crystal; space group; system; theory; V/N [Å³ per atom]
cubic SrMoS₃; Pm3̄m, no. 221; at 1.5 GPa; r2SCAN+SOC; 21